DFT results

compound, space group, functional, result
Ca2Au15In2, "R-3m, No. 166", r2SCAN meta-GGA, Bader volume averaged over Ca sites 14.6 Å3; Bader volume averaged over Au sites 20.8 Å3; Bader volume averaged over In sites 20.4 Å3
InSb2Se4Br, "C2/m, No. 12", r2SCAN+rVV10, Bader volume averaged over In sites 16.6 Å3; Bader volume averaged over Sb sites 24.4 Å3; Bader volume averaged over Se sites 29.6 Å3; Bader volume averaged over Br sites 36.8 Å3
Rh6PtSn, "C2/m, No. 12", r2SCAN meta-GGA, Bader volume averaged over Rh sites 14.5 Å3; Bader volume averaged over Pt sites 16.0 Å3; Bader volume averaged over Sn sites 14.0 Å3
VCrSi4, P2, r2SCAN meta-GGA, Bader volume averaged over V sites 9.4 Å3; Bader volume averaged over Cr sites 10.1 Å3; Bader volume averaged over Si sites 13.2 Å3
hafnium monosilicide, "Cmcm, No. 63", r2SCAN meta-GGA, Bader volume averaged over Hf sites 14.6 Å3; Bader volume averaged over Si sites 19.1 Å3
Ni2GeSi, Pmn21, r2SCAN meta-GGA, Bader volume averaged over Ni sites 11.9 Å3; Bader volume averaged over Ge sites 14.3 Å3; Bader volume averaged over Si sites 12.2 Å3
β-CeIr2Si2, -, r2SCAN meta-GGA, Bader volume averaged over Ce sites 18.4 Å3; Bader volume averaged over Ir sites 22.6 Å3; Bader volume averaged over Si sites 10.8 Å3
ZrTi2Cu2Zn2, "C2/m, No. 12", r2SCAN meta-GGA, Bader volume averaged over Zr sites 16.4 Å3; Bader volume averaged over Ti sites 12.0 Å3; Bader volume averaged over Cu sites 15.7 Å3; Bader volume averaged over Zn sites 17.9 Å3
ZrFeCoGe2, I-4m2, r2SCAN meta-GGA, Bader volume averaged over Zr sites 14.8 Å3; Bader volume averaged over Fe sites 12.2 Å3; Bader volume averaged over Co sites 12.9 Å3; Bader volume averaged over Ge sites 17.8 Å3
C4H10N4S2, P21/c, r2SCAN+rVV10, Bader volume averaged over C sites 9.7 Å3; Bader volume averaged over H sites 4.2 Å3; Bader volume averaged over N sites 17.3 Å3; Bader volume averaged over S sites 30.0 Å3
Ca2Zn3Al5, "P-4m2, No. 115", r2SCAN meta-GGA, Bader volume averaged over Ca sites 14.5 Å3; Bader volume averaged over Zn sites 22.7 Å3; Bader volume averaged over Al sites 19.8 Å3
Pd2ZrSe3, "P2_1/m, No. 11", r2SCAN+rVV10, Bader volume averaged over Pd sites 18.6 Å3; Bader volume averaged over Zr sites 13.6 Å3; Bader volume averaged over Se sites 26.7 Å3
MoCrPt6, P4/mmm, r2SCAN meta-GGA, Bader volume averaged over Mo sites 12.1 Å3; Bader volume averaged over Cr sites 9.9 Å3; Bader volume averaged over Pt sites 16.5 Å3
FePdTeO6, "C2, No. 5", r2SCAN+U, Bader volume averaged over Fe sites 9.7 Å3; Bader volume averaged over Pd sites 10.8 Å3; Bader volume averaged over Te sites 8.6 Å3; Bader volume averaged over O sites 12.2 Å3
Hg3CdH4, Immm, r2SCAN+rVV10, Bader volume averaged over Hg sites 35.7 Å3; Bader volume averaged over Cd sites 25.9 Å3; Bader volume averaged over H sites 10.0 Å3
Sc5Co4Sn, P4/mmm, r2SCAN meta-GGA, Bader volume averaged over Sc sites 11.2 Å3; Bader volume averaged over Co sites 21.2 Å3; Bader volume averaged over Sn sites 29.1 Å3
Rh5Al2As, Pbam, r2SCAN meta-GGA, Bader volume averaged over Rh sites 17.2 Å3; Bader volume averaged over Al sites 5.4 Å3; Bader volume averaged over As sites 12.7 Å3
AgAuIn, "I4mm, No. 107", r2SCAN meta-GGA, Bader volume averaged over Ag sites 18.0 Å3; Bader volume averaged over Au sites 22.2 Å3; Bader volume averaged over In sites 17.6 Å3
KCu3Se2, C2/m, r2SCAN meta-GGA, Bader volume averaged over K sites 21.1 Å3; Bader volume averaged over Cu sites 13.2 Å3; Bader volume averaged over Se sites 28.5 Å3
Zr11Co4Ga9, "Cmmm, No. 65", r2SCAN meta-GGA, Bader volume averaged over Zr sites 15.5 Å3; Bader volume averaged over Co sites 16.7 Å3; Bader volume averaged over Ga sites 20.4 Å3
YVSi, "P4/nmm, No. 129", r2SCAN meta-GGA, Bader volume averaged over Y sites 17.3 Å3; Bader volume averaged over V sites 12.9 Å3; Bader volume averaged over Si sites 26.8 Å3
Mn2Co4Sn2C, "I4/mmm, No. 139", r2SCAN meta-GGA, Bader volume averaged over Mn sites 10.9 Å3; Bader volume averaged over Co sites 12.0 Å3; Bader volume averaged over Sn sites 17.1 Å3; Bader volume averaged over C sites 8.9 Å3
CuHf4S8, "F-43m, No. 216", r2SCAN meta-GGA, Bader volume averaged over Cu sites 14.2 Å3; Bader volume averaged over Hf sites 12.3 Å3; Bader volume averaged over S sites 26.5 Å3
Ag2Zn(CO3)2, "R-3, No. 148", r2SCAN meta-GGA, Bader volume averaged over Ag sites 17.0 Å3; Bader volume averaged over Zn sites 8.6 Å3; Bader volume averaged over C sites 3.1 Å3; Bader volume averaged over O sites 12.2 Å3